Simulation summary

Formula & Space group & Case & Theory & Result & lab value \\
\hline
monoclinic V4Co3AgO12 & C2/m & - & PBE+U & atomic volume 10.3 Å³/atom & - \\
tetragonal MgMnO2 & P4/mmm & at the lattice parameters of MgFeO2 & PBEsol & density of electronic states g(E) within roughly 0.2 eV on either side of the Fermi level 0.262 states/eV per atom; Fermi-surface average of v_F 3.625 10⁵ m/s; spin polarization near the Fermi level -32.37 %; largest local spin magnetic moment μ_spin 2.775 μB & - \\
monoclinic Ti4Si3Ge & P2/m & - & PBE & lattice parameter a 4.364 angstrom; b-axis lattice constant 3.655 angstrom; lattice constant c 7.593 angstrom; ρ_calc 4.790 g cm⁻³; average nearest-neighbour interatomic distance 2.621 angstrom; conventional-cell β 94.44 degrees & - \\
Ta4MoS10 & - & two-dimensional (2D) nanosheet & PBE & lattice parameter a 3.311 angstrom; b-axis lattice constant 28.73 angstrom; average nearest-neighbour interatomic distance 2.458 angstrom; out-of-plane distance between the outermost atoms 3.157 angstrom; minimum first-shell distance around S 2.427 angstrom; maximum first-shell S–neighbour separation r_max 2.498 angstrom & - \\
rhombohedral GeSi6C7 & R3m & - & PBE & ρ_calc 3.594 g cm⁻³; average nearest-neighbour interatomic distance 1.901 angstrom; lattice parameter a 3.118 angstrom; lattice constant c 53.55 angstrom; mean Ge-site bond distance (CN = 4) 1.953 angstrom & - \\
beta-quartz GeO2 & - & - & mBJ & calculated direct band gap 5.533 eV & GeO2 (rutile, P42/mnm): band gap = 4.68 eV \\
tetragonal Pb2SSe & P4/mmm & +2% strain applied along the [001] axis & MACE-MPA-0 (machine-learned potential) & lowest optical phonon frequency at Γ (imaginary shown as negative) -63.87 cm-1 & - \\
hexagonal WSi2 & P6222 & under biaxial strain of -3.6% in the (0001) plane & PBE & energy relative to the unstrained structure 51.90 meV atom⁻¹; average in-plane normal stress (+ tensile, − compressive) -18.08 GPa & - \\
trigonal HfTe2 & P-3m1 & under biaxial strain of +2% in the (0001) plane & PBE+rVV10L & atomic volume 30.9 Å³/atom & - \\
tetragonal Ti3Ta2Pt4Cu & P4mm & - & PBEsol & calculated E_gap 0.00 eV & - \\
Pd2SeTe & - & two-dimensional (2D) nanosheet, at the lattice parameters of Ni2SeTe & optB88-vdW & density of electronic states g(E) within roughly 0.2 eV on either side of the Fermi level 0.824 states/eV per atom & - \\
InGaAl2O6 & R3 & -1.6% biaxial strain in the (0001) plane & PET-OMat-S (machine-learned potential) & energy relative to the unstrained structure 7.358 meV atom⁻¹; average in-plane normal stress (+ tensile, − compressive) -7.361 GPa & - \\